DFT results

r2SCAN+rVV10//rev-vdW-DF2 gives BHN(CH₃)₂* dissociation to BN(CH₃)₂* + H* at the (110) surface of tungsten (remark: the same calculation in rev-vdW-DF2 missed its lab check) an activation barrier from the adsorbed reactant of 0.34 eV.
HSE06 on r2SCAN geometries gives an O atom (bonded to 3 Ga; to 1 In and 2 Ga without the defect; 3.24 Å from the defect) at interstitial H (charge -1; as a hydroxyl; nearest metals In at 2.6 Å, Zn at 2.6 Å, Ga at 2.7 Å, Ga at 2.8 Å and In at 3.0 Å) in amorphous InGaZnO₄ (remark: such values missed their lab check; a learned potential made the glass; metals trap two of the electrons, and in HSE06 such forms are almost never as stable as charge +1; includes a lasting rearrangement of the glass) a quadrupole coupling C_Q of ¹⁷O of 5.40 MHz.
scalar-relativistic PBE0 predicts that a single gas-phase pair of neutral Lu and Bi atoms (lowest electronic state found, relative to the separated-atom limit) (remark: not checked against measurements) has an interaction energy (1 Å apart) of 339.8 eV and an interaction energy (1.1 Å apart) of 219.7 eV.
detailed balance with unit sticking on rev-vdW-DF2 gives CH₃C(CH₃)NH on the (110) surface of molybdenum (remark: this method missed its lab check on binding energies) a log10 of the desorption rate constant in s⁻¹ (200 °C) of -3.9, a log10 of the desorption rate constant in s⁻¹ (300 °C) of -0.1 and a log10 of the desorption rate constant in s⁻¹ (400 °C) of 2.6.
RPBE//r2SCAN+rVV10 predicts that the removal of one surface atom as MgF2(g) on fluorinated MgO(111) surface (13.1 bridging F/nm²) after substitution of 6.6 O/nm² with 2 F per O (0.92 nm² slab cell) (remark: not checked against measurements; a rebuilt layer, which a real surface needn't reach; an upper bound) has a removal energy (at the easiest site found, with any ligands taken from the surface) of 3.57 eV.
r2SCAN+rVV10 gives the etch step (*Si)3Si• + ClF3(g) → (*Si)3SiF + ClF2(g) (the dangling bond taking F from ClF3) on (111) surface of silicon with every outermost atom terminated by a single hydrogen atom (A_cell = 1.15 nm²) (remark: this method missed its lab check on barriers; no saddle was found; semilocal DFT tends to lower or remove radicals' barriers) an activation barrier (from the start of the path) of 0.00 eV.
r2SCAN predicts that the N_O defect in a-In-Ga-O (In/Ga = 1/1) (mean value over the sites) (remark: a learned potential made the glass; not checked against measurements, and a related check on crystals missed) has a transition level above valence band (+1/-1) of 1.03 eV.
HSE06 predicts that a zirconium substitutional on gallium (Zr_Ga) in GaAs (remark: this method missed its lab check) has a highest stable charge of 1 e and a lowest stable charge of 0.00 e.
HSE06 on r2SCAN geometries gives an O atom (bonded to 1 Ga and 3 Zn at 1.84 to 2.16 Å) in amorphous mixed oxide of indium, gallium and zinc in the atomic proportions 3:1:2 (quenched sample no. 4, free of defects) (remark: such values missed their lab check; a learned potential made the glass) a quadrupole coupling C_Q of ¹⁷O of -3.83 MHz.
ωB97M-V//ωB97X-D3(BJ) gives the gas-phase dissociative electron attachment e⁻ + Ga(MeCp)Me2 → Ga(MeCp)Me⁻ (rearranged) + CH3 (remark: not checked against measurements) a thermochemical threshold energy at 0 K of 1.49 eV.
r2SCAN+rVV10 on rescaled r2SCAN geometries predicts that N trapped at a vacancy of Si in RhSi (space group Pnma) (N next to 2 Si and 3 Rh, including the vacancy's formation, N taken from N2 gas, removed Si referred to the pure element) (remark: not checked against measurements) has a solution energy (without zero-point energy) of 4.00 eV and a solution energy (with zero-point energy from r2SCAN) of 3.99 eV.
scalar-relativistic r2SCAN gives an isolated pair of neutral Be and Sc atoms (lowest electronic state found, head-on collision, by centre-of-mass energy) (remark: not checked against measurements) a distance of closest approach (at 1 eV) of 1.800 Å, a distance of closest approach (at 3 eV) of 1.554 Å, a distance of closest approach (at 10 eV) of 1.197 Å, a distance of closest approach (at 30 eV) of 0.944 Å, a distance of closest approach (at 100 eV) of 0.690 Å and a distance of closest approach (at 300 eV) of 0.4597 Å.
transition-state theory on r2SCAN+rVV10 gives the reaction O-H* + HfCl4 → O-HfCl3* + HCl at a full inhibitor layer of ethanol (bound by EtOH + OH* → C2H5O* + H2O; 5.9 per nm²) on a-HfO₂ (6.7 OH/nm²) (1.19 nm² supercell, gas pressure 10 Pa) (remark: not checked against measurements; one patch of a glass that a learned potential made; with estimated vibrations) a log10 of the net rate per site in s⁻¹, ignoring competing reactions (150 °C) of -10.2, a log10 of the net rate per site in s⁻¹, ignoring competing reactions (250 °C) of -8.5 and a log10 of the net rate per site in s⁻¹, ignoring competing reactions (350 °C) of -7.3.
CCSD(T)//ωB97X-D3(BJ) gives gaseous NH3 (name: ammonia) a vertical ionization energy of 10.89 eV and an adiabatic ionization energy of 10.14 eV.
LC-ωPBE-D3(BJ)/SMD//B3LYP-D4 with no outer waters predicts that the aqueous conversion of [Ga(C6H4O2)2(H2O)]⁻ (trigonal bipyramidal, singlet, ligand bound by 4 phenolic O) to [Ga(C6H4O2)2]⁻ (tetrahedral, singlet, ligand bound by 4 phenolic O) (balanced by liquid water; ligand, in any protonation state: catecholate) (remark: not checked against measurements) has a standard Gibbs energy change at 25 °C of -4.4 kJ/mol.
PBEsol on r2SCAN+rVV10 geometries predicts that free-standing α-Ga₂O₃ in the corundum structure (R3̄c, (011̄2) slab, thickness = 14 cation layers) (indexed with a = 5.0 Å, b = 5.0 Å, c = 13.4 Å, no adsorbates) (remark: not checked against measurements) has a surface energy (mean of both faces) of 1.39 J/m², an energy relative to the bulk β (C2/m) phase of 189.7 meV per cation, an energy of the crystal that it was cut from relative to the bulk β (C2/m) phase of 24.7 meV per cation and a magnitude of the difference between its faces' vacuum levels of 0.00 eV.